DFT results

formula & space group & theory & calculated band gap [eV] \\
\hline
AlB3N3P & Cm & GFN1-xTB (tight binding) & 0.38 \\